Simulation summary

B at the Σ9 (221)[1-10] symmetric tilt grain boundary in fcc Rh (one solute atom per 0.87 nm²) was studied in r²SCAN (remark: only its sign was checked against measurements; the host has moments that may be an artifact), where its Rice-Wang change in cleavage work per impurity atom (negative when embrittling), impurity left in place on cleavage equals 0.46 eV and its ΔW_sep per unit area, no solute redistribution after cleavage equals 0.09 J m-2.